Simulation summary

| crystal | space group | method | E_f [eV/atom] |
|---|---|---|---|
| Ca10Ge16B6O51 | Pba2, No. 32 | r2SCANh | -2.4 |
| OsTe2 | Pa-3 | r²SCAN | -0.1 |